DFT results

Crystal  Space group  Case  Theory  Slip vector magnitude [Å]
CdTe (cadmium telluride)  F-43m  shear displacement of 1/6[11-2] across the (111) slip plane, glide set, free-electron concentration of 10×10²⁰ cm⁻³  DFT (r2SCAN)  2.677